1. K2NiO2 in I4/mmm, (110) surface, 5.5 Å film: HISS ionization potential (IP) 5.76 eV
2. CuAsSe2 in #62, two-dimensional structure, number of layers: 1: HSE06+D3(BJ) ionization potential (IP) 4.90 eV
3. TlO4Br(001) slab in #62, 3.8 Å slab: LDA ionization potential (IP) 7.46 eV
4. 4H-SiC(10-10) slab, d_slab = 8.0 Å, hydrogen termination: HSE ionization potential (IP) 5.62 eV
5. LiPoO2Br(001) slab in #11, 21.5 Å slab: GGA-PBEsol ionization potential (IP) 5.83 eV
6. ordered In0.25Al0.75As(11-20) slab in #156, 10.2 Å slab: GGA-PBEsol ionization potential (IP) 5.27 eV
7. MgK2H4(001) slab in #139, 13.4 Å slab: optB88-vdW ionization potential (IP) 3.61 eV
8. K2FrAs(110) slab in #225, 8.8 Å slab: HISS ionization potential (IP) 2.58 eV
9. ZnHg4CdS6(010) slab in #8, 6.1 Å slab: HSE ionization potential (IP) 6.26 eV
10. LiSrP in P63/mmc, (11-20) surface, 4.3 Å film: r²SCAN ionization potential (IP) 2.65 eV
11. ordered In0.25Ga0.75Se in #8, two-dimensional structure, number of layers: 1: HSE06+D3 (remark: doubtful) ionization potential (IP) 6.38 eV
12. BiSnCs(10-10) slab in #186, 4.0 Å slab: GGA-PBEsol ionization potential (IP) 3.91 eV
13. AlSiO3(10-10) slab in #162, 8.2 Å slab: r²SCAN+D4 ionization potential (IP) 6.11 eV
14. Ga4InP2As3(100) slab in #119, 6.0 Å slab: GGA-PBEsol ionization potential (IP) 5.01 eV
15. WAlLaO6(11-20) slab in #149, 5.1 Å slab: r²SCAN+D3(BJ) ionization potential (IP) 7.66 eV
16. Bi2Se2Te in #160, two-dimensional structure, layer count 2: r²SCAN+D4 (remark: doubtful) ionization potential (IP) 5.13 eV
17. Zn4HgSeTe4(11-20) slab in #160, 4.3 Å slab: HSE ionization potential (IP) 5.92 eV
18. NiY2BaO5(100) slab in #71, 5.6 Å slab: r²SCAN (remark: not the ground state) ionization potential (IP) 3.77 eV
19. Ta2Mn2O7(010) slab in #12, 8.9 Å slab: r²SCAN+rVV10 (remark: not the ground state) ionization potential (IP) 5.67 eV
20. Sr5N2S2(100) slab in #12, 11.3 Å slab: r²SCAN+D3(BJ)+SOC ionization potential (IP) 3.19 eV
21. B7N4P3 in #8, two-dimensional structure, layer count 2: HISS (remark: doubtful) ionization potential (IP) 5.19 eV
22. InK4Br5(001) slab in #87, 9.8 Å slab: r²SCAN ionization potential (IP) 5.11 eV
23. alpha-TeVO4(001) slab, 6.0 Å slab: GGA-PBEsol ionization potential (IP) 4.25 eV
24. CuAgGeSe3(010) slab in #9, 6.0 Å slab: HSE ionization potential (IP) 5.68 eV